When Ti4Ga2N (P4/mmm, No. 123) (partner: MgO(001)) is calculated with PBEsol, the W_ad on MgO(001) (DFT-PBEsol) is 2.12 J m⁻².